Simulation summary

## c-Si, N_i–O_i center, charge 0, spin 1/2, about Cs symmetry, nucleus: Si with 1 N at 1.72 Å and 2 Si at 2.29 Å, with the most spin
PBEsol on HSE06 geometries results
remark: this charge is never the stable one
net spin on the atom (in its Voronoi cell): 0.312 electrons

## 3C-SiC (space group F-43m), O_C–V_Si center, 3C polytype, charge +1, spin 3/2, about C3v symmetry, nucleus: Si with 4 C at 1.88 to 1.89 Å, 4.61 Å from the atom with the most spin, mean of 6 alike
r²SCAN on HSE06 geometries results
remark: a state with opposed spins is lower; not HSE06's ground state
net spin on the atom (in its Voronoi cell): 0.007 electrons

## monoclinic HfO2 (space group P21/c), F on O's site next to a vacancy of O, charge -2, spin 1/2, on the O site with 4 Hf at a mean 2.20 Å and the O site with 3 Hf at a mean 2.08 Å, about C1 symmetry, nucleus: F with 3 Hf at 2.11 to 2.25 Å, part of the defect, 3.77 Å from the atom with the most spin
hybrid DFT (HSE06) results
net spin on the atom (in its Voronoi cell): 0.000 electrons